Calculated properties

| formula | symmetry | case | method | result |
|---|---|---|---|---|
| scheelite-type MoCaO4 | I41/a, tetragonal | chromium substitutional on calcium, on 1 of 4 sublattice sites | GGA-PBEsol | substitution energy 5.54 eV |
| Rh3V2Mg(101) slab | P4/mmm, tetragonal | 10.9 Å thick | SG4 | density of electronic states g(E) within roughly 0.2 eV on either side of the Fermi level 0.895 states/eV per atom |
| half-Heusler PdErSb | - | iridium substitutional on palladium, on 1 of 8 sublattice sites | GGA-PBEsol | cell length a 6.504 angstrom; ⟨d⟩ from the doped site to its 8 NNs 2.798 angstrom; relative change in volume per atom -0.356 % |
| MnMoNbTa | P4mm, tetragonal | - | r²SCAN | cell length a 3.140 angstrom; c 6.281 angstrom |